## Mo/o-ZrO₂/Mo stack in short circuit ((001)-oriented Pca2_1 film, (110)-oriented metal), 8 cation planes thick, bcc Mo strained to fit the film, abrupt single-domain model, polarization counted from cubic fluorite, with 1/2 O added and 1/2 H added for each outermost cation at its top interface, polarized away from the top interface, planes counted from the interface that the polarization points away from
r2SCAN+rVV10 results
remark: not checked against measurements
out-of-plane polar cation–anion displacement in cation layer 7: 0.29 Å

## wurtzite-phase ZnO (0001) layer between two grounded C-terminated TiC (111) contacts, 8 cation planes thick, rock-salt TiC strained to fit the film, abrupt single-domain model, planes counted from the interface that the polarization points away from
r2SCAN+rVV10 results
remark: not checked against measurements; the electrode is strained by up to 5.7%; an electrode reconstructed
out-of-plane polar cation–anion displacement in cation layer 7: 0.63 Å
out-of-plane polar cation–anion displacement in cation layer 8: 0.67 Å

## a shorted capacitor of wurtzite Al0.67Sc0.33N (0001) between Mo(110) electrodes, 8 cation planes thick, ordered alloy with zigzag chains of the rarer cation, bcc Mo strained to fit the film, abrupt single-domain model, polarized from bottom to top, with one N vacancy in the outermost layer at the top interface, one per 83 Å², neutral cell, planes counted from the interface that the polarization points away from
r2SCAN+rVV10 results
remark: not checked against measurements
out-of-plane polar cation–anion displacement in cation layer 7: 0.50 Å
out-of-plane polar cation–anion displacement in cation layer 8: 0.61 Å

## a shorted capacitor of wurtzite Al0.67Sc0.33N (0001) on Mo(110) and under Ru(0001), 8 cation planes thick, ordered alloy with zigzag chains of the rarer cation, bcc Mo and hcp Ru strained to fit the film, abrupt single-domain model, polarized toward the top interface, planes counted from the interface that the polarization points away from
r2SCAN+rVV10 results
remark: not checked against measurements
out-of-plane polar cation–anion displacement in cation layer 7: 0.53 Å
out-of-plane polar cation–anion displacement in cation layer 8: 0.56 Å

## shorted capacitor of tetragonal (P4mm) BaTiO₃ (001) on SrO-ended SrRuO₃(001) and under Al(001), 17 cation planes thick, ending in TiO2, cubic perovskite SrRuO3 and fcc Al strained to fit the film, abrupt single-domain model, polarized away from the top interface, planes counted from the interface that the polarization points away from
r2SCAN+rVV10 results
remark: not checked against measurements; an electrode reconstructed
out-of-plane polar cation–anion displacement in cation layer 7: 0.16 Å
out-of-plane polar cation–anion displacement in cation layer 8: 0.14 Å
out-of-plane polar cation–anion displacement in cation layer 9: 0.16 Å
out-of-plane polar cation–anion displacement in cation layer 10: 0.14 Å
out-of-plane polar cation–anion displacement in cation layer 11: 0.15 Å
out-of-plane polar cation–anion displacement in cation layer 12: 0.14 Å